Computed values

Ta2Ru3IrAl2 (P4mm), (110) surface, 6.5 Å film
functional: HISS
remark: doubtful: it includes the strain energy of another functional's geometry
surface energy γ: 2.6 J/m2

magnesium lead tin selenide (MgPbSnSe3) (P3m1), neutral antisite Mg on the Sn sublattice, 54 atoms/cell
functional: DD-RSH-CAM
computed width of the largest electronic gap close to EF: 0.796 eV
computed gap between the highest occupied and lowest unoccupied levels: 0.796 eV

MoRu2Al, (110) film, about 8 Å thick, with Pt for the outermost Ru
functional: r²SCAN
work function: 4.8 eV

Fe12GaGe3 (Imm2)
functional: PET-OMat-S (machine-learned potential)
formation enthalpy: -0.1 eV atom⁻¹